Calculated properties

r2SCAN+U predicts that barium iron americium oxide (BaFe₂AmO₅) in P4/mmm has a net magnetic moment of 0.00 μB/atom. r2SCAN+U predicts that sodium cobalt manganese oxide (Na₂Co₂MnO₆) in C2/m has a net magnetic moment of 0.27 μB/atom. r2SCAN predicts that Sc₂Co₂Al intermetallic in Immm has a net magnetic moment of 0.00 μB/atom. r2SCAN gives Li2CaLuF8 in I-4 a net magnetic moment of 0.08 μB/atom. r2SCAN predicts that SrCaCu2F8 in I-4 has a net magnetic moment of 0.00 μB/atom. r2SCAN gives Mn2Si in P63/mmc a net magnetic moment of 2.01 μB/atom. r2SCAN gives Pd₅Ag₂ intermetallic in R3̄m a net magnetic moment of 0.00 μB/atom. r2SCAN gives Ba₄Zn intermetallic in Pm3̄m a net magnetic moment of 0.10 μB/atom. r2SCAN+U predicts that CoMgO₂₄P₆Sn₂V₃ in P1 has a net magnetic moment of 0.05 μB/atom. r2SCAN predicts that K3U2NpO9 in P-3m1 has a net magnetic moment of 0.00 μB/atom. r2SCAN gives CrNi₁₅Zn₄ intermetallic in P4/mmm a net magnetic moment of 0.20 μB/atom. r2SCAN predicts that gallium chromium vanadium sulfide (GaCr₂V₂S₈) in Imm2 has a net magnetic moment of 0.69 μB/atom. r2SCAN predicts that copper zinc tungsten oxide (CuZnW₂O₈) in P1 has a net magnetic moment of 0.00 μB/atom. r2SCAN+rVV10 predicts that Y5Au2Te2 in Cmce has a net magnetic moment of 0.09 μB/atom. r2SCAN+U gives potassium indium plutonium chloride (KInPuCl₅) in P1̄ a net magnetic moment of 0.62 μB/atom. r2SCAN+U predicts that GeMnO₄Zn in Pnma has a net magnetic moment of 0.00 μB/atom. r2SCAN+U predicts that SrInPuCl6 in P-31c has a net magnetic moment of 0.56 μB/atom. r2SCAN+rVV10 gives La4SiSb2 in I-42d a net magnetic moment of 0.16 μB/atom. r2SCAN+U predicts that Bi₃Cu₂O₁₄Sb₃ in C2/m has a net magnetic moment of 0.00 μB/atom. r2SCAN predicts that Fe₃Al intermetallic in P2/m has a net magnetic moment of 1.88 μB/atom. Experiment gives Fe3Al (Fm-3m) a saturation moment per atom of 1.3 μB. r2SCAN+rVV10 gives Br₂Pa₂Rb₃S₅ in I4/mmm a net magnetic moment of 0.00 μB/atom. r2SCAN+U gives potassium cadmium neptunium oxide (K₂CdNp₃O₁₂) in P1̄ a net magnetic moment of 0.06 μB/atom. r2SCAN+U predicts that BiCrO₆Sb in P4₂nm has a net magnetic moment of 0.00 μB/atom. r2SCAN predicts that TiAuIn2 in P4/mmm has a net magnetic moment of 0.00 μB/atom.